Calculated properties

We ran rev-vdW-DF2 on HCHO adsorbed on Si-terminated C54-TiSi2(111) and found that its ZPE change on adsorption is 0.09 eV, its total net Bader charge summed over the adsorbate atoms is -1.32 e, its adsorption-induced work function change at a coverage of one adsorbate per 1.36 nm² is -0.21 eV and its wavenumber of the stiffest harmonic adsorbate mode is 3028 cm⁻¹. We ran rev-vdW-DF2 on MoI4 adsorbed on Si-terminated hexagonal MoSi2(10-11) (remark: the surface itself rearranges) and found that its ZPE change on adsorption is 0.03 eV, its total net Bader charge summed over the adsorbate atoms is -0.72 e, its adsorption-induced work function change at a coverage of one adsorbate per 1.07 nm² is 0.01 eV and its wavenumber of the stiffest harmonic adsorbate mode is 241 cm⁻¹.